First-principles data

## In2O3 (Ia-3) with Zr on 1.56% of the In sites (4.8×10²⁰ cm⁻³), periodic array of neutral dopants, site beside 6 O, at the undoped r2SCAN lattice, site symmetry 2, no spin-orbit coupling
LAK on r²SCAN geometries results
remark: not checked against measurements; another form is close in energy, and other methods may prefer it
number of free electrons per dopant: 1

## α-Ga2O3 (R-3c) with Cl on 1.04% of the O sites (6.5×10²⁰ cm⁻³), periodic array of neutral dopants, at the undoped r2SCAN lattice, no spin-orbit coupling
TASK on r²SCAN geometries results
remark: not checked against measurements
number of free electrons per dopant: 1

## bulk GaSb (F-43m) in which 1.56% of the gallium sites are occupied by tin (impurity density 2.7×10²⁰ cm⁻³), periodic doping, neutral charge state, lattice vectors held at pristine r2SCAN+rVV10 values, SOC off
LAK on r²SCAN geometries results
remark: not checked against measurements
number of free electrons per dopant: 1

## GaP (F-43m) with Si on 6.25% of the Ga sites (1.5×10²¹ cm⁻³), periodic array of neutral dopants, at the undoped r2SCAN lattice, no spin-orbit coupling
TASK on r²SCAN geometries results
remark: not checked against measurements
number of free electrons per dopant: 1

## Cl-substituted rutile GeO2 (P42/mnm) ([Cl] = 2.2×10²¹ cm⁻³, 3.12% of O sites), non-SOC calculation, ordered array of neutral impurities, host at its undoped r2SCAN lattice constants
r²SCAN results
remark: not checked against measurements
number of free electrons per dopant: 1

## GaAlAs2 in the P-4m2 structure with 6.25% substitution of Al by Si (6.8×10²⁰ cm⁻³), ordered alloy supercell, periodic charge-neutral doping, pristine r2SCAN lattice constants, SOC not included
r²SCAN results
remark: not checked against measurements
number of free electrons per dopant: 1

## hexagonal wurtzite-phase CdSe, space group P6₃mc (No. 186), with Cl on 6.25% of the Se sites (1.1×10^21 cm^-3), periodic doping, neutral charge state, lattice vectors held at pristine r2SCAN+rVV10 values, SOC off
LAK on r²SCAN geometries results
remark: not checked against measurements
number of free electrons per dopant: 1

## P-3m1 HfS2 doped with 6.2×10^20 cm^-3 Cl on S sites (2.08% substitution), bulk layered material, ordered neutral dopants, lattice constants fixed at pristine r2SCAN+rVV10 values, SOC neglected
r²SCAN on r²SCAN+rVV10 geometries results
remark: not checked against measurements
number of free electrons per dopant: 1

## heavily doped InGaZnO4 (R3m) in which 1.4×10²¹ cerium atoms per cm³ replace 11.1% of the indium atoms, periodically doped crystal, Ga and Zn segregated by layer, neutral dopants, cell held at the pristine r2SCAN size and shape, no spin-orbit interaction
r²SCAN results
remark: not checked against measurements; one dopant per cell can't show mixed charge states; dopant states pin the Fermi level, so the carrier count is an estimate
number of free electrons per dopant: 0.34

## Br-doped 2H-MoTe2 (P63/mmc) with 1.56% of Te sites substituted (4.1×10²⁰ cm⁻³), bulk layered crystal, periodic neutral dopants, undoped r2SCAN+rVV10 lattice, site symmetry 3m, no SOC
r²SCAN on r²SCAN+rVV10 geometries results
remark: not checked against measurements; another form is close in energy, and other methods may prefer it
number of free electrons per dopant: 1

## BAs (F-43m) with a substitutional tin concentration of 2.3×10²¹ cm⁻³ (6.25% of the boron sublattice), non-SOC calculation, ordered array of neutral impurities, host at its undoped r2SCAN lattice constants
TASK on r²SCAN geometries results
remark: not checked against measurements
number of free electrons per dopant: 1

## MgZnO2 (Pmc21) with Hf on 3.12% of the Mg sites (6.6×10²⁰ cm⁻³), ordered alloy, periodic array of neutral dopants, at the undoped r2SCAN lattice, no spin-orbit coupling
r²SCAN results
remark: not checked against measurements
number of free electrons per dopant: 2